Simulation summary

crystal	system	method	remark	result
CH$_{3}$NHCH adsorbed on the Co/Si-terminated CoSi$_{2}$(110) surface	-	optB88-vdW//rev-vdW-DF2	the same calculation in rev-vdW-DF2 missed its lab check	formation energy (against CH4(g), NH3(g) and H2(g)) 1.43 eV
HCOO adsorbed on Ru(0001) precovered with 2.5 acac per nm²	1.59 nm² cell, acac: acetylacetonate	optB88-vdW//rev-vdW-DF2	the same calculation in rev-vdW-DF2 missed its lab check on clean surfaces	formation energy (against H2O(g), CH4(g) and H2(g)) 0.37 eV
CCHCC adsorbed on the Al/Ru-terminated RuAl(110) surface	-	rev-vdW-DF2	this method missed its lab check	formation energy (against CH4(g) and H2(g)) 5.26 eV
Rh(CH2CHCH)(CO)2 adsorbed on Rh(100)	-	optB88-vdW//rev-vdW-DF2	the same calculation in rev-vdW-DF2 missed its lab check	formation energy (against Rh(s), CH4(g), H2O(g) and H2(g)) 4.10 eV
CH2CHC adsorbed on Al/Cu-terminated θ-CuAl2(101)	-	r2SCAN+rVV10//rev-vdW-DF2	the same calculation in rev-vdW-DF2 missed its lab check	formation energy (against CH4(g) and H2(g)) 4.03 eV
OOH adsorbed on Mo(110) already carrying 10.7 O adatoms per square nanometre	cell cross-section 1.12 nm^2	r2SCAN+rVV10//rev-vdW-DF2	the same calculation in rev-vdW-DF2 missed its lab check on clean surfaces; a bond is so stretched that an adsorbate may be little more than its pieces; a pose with a barely broken bond is lower; includes a transfer of charge that depends on the cell, and is probably overstated; an adsorbed state may be short-lived; the layer has a lower arrangement that the search missed	formation energy (against H2O(g) and H2(g)) 2.00 eV
near-interfacial interstitial C in a stack of nitrided SiO$_{2}$ on the polar faces of 4H-SiC	0.6 Å into the amorphous SiO2 from interface 2, the C face, (000-1), of 4H-SiC against nitrided SiO2, bonded to 1 N + 1 O + 1 Si at charge +2, bonded to 1 N + 1 O + 2 Si at charge -2, Fermi level at the VBM of 4H-SiC, against graphite	r2SCAN meta-GGA	one site in one model; its depth differs with its charge; not checked against measurements	formation energy (charge +1) 3.51 eV
SiClF2 adsorbed on Si-terminated HfSi(210) (axes b < c < a)	-	rev-vdW-DF2	this method missed its lab check	formation energy (against HF(g), SiH4(g), HCl(g) and H2(g)) -4.71 eV
interstitial oxygen near the interface between amorphous Al$_{2}$O$_{3}$ and the underlying amorphous InGa$_{3}$Zn$_{2}$O$_{8}$	d = 0.2 Å from interface 1 into a-InGa$_{3}$Zn$_{2}$O$_{8}$, bonding: 1 O (q = +2), 2 Ga + 2 Zn (q = -2), E$_{F}$ = VBM of a-InGa$_{3}$Zn$_{2}$O$_{8}$, reference: molecular O$_{2}$	HISS	one site in one model; its depth differs with its charge; not checked against measurements	formation energy (charge -1) 3.84 eV; formation energy (charge -2) 6.03 eV
adsorbed OH on Ir(100)	-	r2SCAN+rVV10//rev-vdW-DF2	the same calculation in rev-vdW-DF2 missed its lab check	formation energy (against H2O(g) and H2(g)) -0.50 eV
adsorbed SiHCl$_{2}$ on CoSi(100) (mixed Co/Si termination, CO precoverage 3.4 nm⁻²)	cell cross-section 1.17 nm^2	rev-vdW-DF2	this method missed its lab check on clean surfaces	formation energy (against HCl(g), SiH4(g) and H2(g)) -3.06 eV; change in adsorption energy from the clean surface (positive if weaker) 0.05 eV
V_O defect in the vicinity of the interface between a-Al$_{2}$O$_{3}$ and the (11-20) surface of ZnO	in a-Al$_{2}$O$_{3}$, 3.5 Å from interface 2, site bonded to 3 Al, E$_{F}$ at the ZnO VBM, referenced to molecular O$_{2}$	r2SCAN meta-GGA	one site in one model; not converged with the cell's size; not checked against measurements	formation energy (charge +1) 4.52 eV
Al on Ga's site near the interface of amorphous Al2O3 on amorphous InGaZnO4	1.1 Å into the amorphous InGaZnO4 from interface 1, at a site bonded to 4 O, Fermi level at the VBM of amorphous InGaZnO4, against fcc Al and α-Ga	HSE06 hybrid DFT	one site in one model; a hybrid's energy for a metal is a doubtful reference; not checked against measurements	formation energy (charge +1) -3.77 eV; formation energy (charge 0) -2.80 eV
nitrogen incorporated in place of oxygen in an amorphous oxide of In, Ga and Zn in the atomic ratio 2:2:1	O position with first-shell Ga at 1.85, 1.86 Å and In at 2.25 Å in the undefected host, E$_{F}$ at the CB minimum, (1/2)N$_{2}$ and (1/2)O$_{2}$ as energy references	r2SCAN meta-GGA	a learned potential made the glass; not checked against measurements, and a related check on crystals missed; one site in one model	formation energy (charge +1) 4.99 eV
SiCl3 adsorbed on Si-terminated Mo3Si(110) precovered with 11.8 N per nm²	1.35 nm² cell	optB88-vdW//rev-vdW-DF2	the same calculation in rev-vdW-DF2 missed its lab check on clean surfaces; the surface itself rearranges; the layer rearranges into a lower form than its reference; may include a further rebuilding of the surface	formation energy (against HCl(g), SiH4(g) and H2(g)) -3.46 eV; change in adsorption energy from the clean surface (positive if weaker) 0.37 eV
adsorbed Rh(CH$_{2}$CHCH$_{2}$)(CO) on RhAl(110) (mixed Al/Rh termination, AlCl precoverage 4.9 nm⁻²)	cell cross-section 1.01 nm^2	rev-vdW-DF2	this method missed its lab check on clean surfaces; an adsorbed state may be short-lived	formation energy (against Rh(s), CH4(g), H2O(g) and H2(g)) 3.14 eV; change in adsorption energy from the clean surface (positive if weaker) -0.30 eV
Cu(C$_{2}$H$_{4}$) adsorbed on Al/Cu-terminated η2-CuAl(001) (axes b < c < a)	-	r2SCAN+rVV10//rev-vdW-DF2	the same calculation in rev-vdW-DF2 missed its lab check	formation energy (against Cu(s), CH4(g) and H2(g)) 1.88 eV
a Si vacancy near the interface of HfO2/SiO2 on Si(110)	0.6 Å into the Si from interface 4, the lower (110) face of Si against SiO2, at a site bonded to 1 O + 3 Si, Fermi level at the VBM of Si, against Si	HISS	one site in one model; includes a wider rearrangement of the stack; not checked against measurements	formation energy (charge -1) 5.06 eV
interstitial H near the interface of Al2O3 on cation-terminated In0.5Ga0.5As(001)	4.4 Å into the amorphous Al2O3 from interface 1, the upper cation-terminated (001) face of In0.5Ga0.5As against Al2O3, bonded to 1 O at charge +1, bonded to 1 Al at charge -1, Fermi level at the VBM of In0.5Ga0.5As, against H2 molecules	HISS	one site in one model; not checked against measurements	formation energy (charge 0) 2.30 eV; formation energy (charge -1) 1.74 eV
substitutional As on the Ga site near the interface of HfO$_{2}$ on GaAs(110)	1.1 Å into the GaAs from interface 2, the lower (110) face of GaAs against HfO2, at a site bonded to 3 As + 1 O, Fermi level at the VBM of GaAs, against grey As and α-Ga	HSE06 hybrid DFT	one site in one model; includes a wider rearrangement of the stack; not converged with the cell's size; a hybrid's energy for a metal is a doubtful reference; not checked against measurements	formation energy (charge -1) 3.39 eV
O* on Si-terminated TaSi$_{2}$(10-12) pre-covered with 11.8 O nm⁻²	cell cross-section 1.53 nm^2	optB88-vdW//rev-vdW-DF2	the same calculation in rev-vdW-DF2 missed its lab check on clean surfaces; the surface itself rearranges; the layer rearranges into a lower form than its reference; the layer has a lower arrangement that the search missed	formation energy (against H2O(g) and H2(g)) -1.75 eV; change in adsorption energy from the clean surface (positive if weaker) -0.10 eV
an O vacancy near the interface of amorphous SiO2 on monolayer MoS2	7.5 Å into the amorphous SiO2 from interface 1, at a site bonded to 2 Si, Fermi level at the VBM of monolayer MoS2, against O2 molecules	HISS	one site in one model; not checked against measurements	formation energy (charge +1) 7.32 eV; formation energy (charge 0) 6.10 eV
interstitial oxygen near the interface between amorphous La$_{2}$O$_{3}$ and the underlying amorphous SiO$_{2}$	2.0 Å into the amorphous SiO2 from interface 1, bonded to 1 La + 1 O + 1 Si at charge 0, bonded to 2 Si at charge -2, Fermi level at the VBM of amorphous La2O3, against O2 molecules	r2SCAN meta-GGA	one site in one model; not converged with the cell's size; not checked against measurements	formation energy (charge 0) 1.12 eV
interstitial H near the HfO$_{2}$/In-terminated InAs(001) interface	6.2 Å into the InAs from interface 1, the upper cation-terminated (001) face of InAs against HfO2, bonded to 1 As at charge +1, bonded to 1 In at charge -1, Fermi level at the VBM of InAs, against H2 molecules	HSE06 hybrid DFT	one site in one model; not checked against measurements	formation energy (charge +1) 0.46 eV; formation energy (charge 0) 1.64 eV